DFT results

α-Al2O3 (R-3c), P on Al's site, charge +1, spin 1/2, about C3 symmetry, nucleus: Al with 6 O at 1.82 to 2.11 Å, 3.42 Å from the atom with the most spin, mean of 3 alike
functional: DD-PBE0 on HSE06 geometries
remark: this charge is never the stable one
²⁷Al quadrupolar coupling constant: 4.84 MHz
net unpaired spin inside the atomic Voronoi polyhedron: 0.003 electrons

w-aluminum nitride, H$_\text{i}$–V$_\text{Al}$, charge 0, spin 1, about Cs symmetry, nucleus: Al with 4 N at 1.87 to 1.89 Å, 1.87 Å from the atom with the most spin, mean of 2 alike, the lower in isotropic coupling's size of 2 such
functional: r2SCAN on HSE06 geometries
²⁷Al quadrupolar coupling constant: 2.44 MHz
net unpaired spin inside the atomic Voronoi polyhedron: -0.003 electrons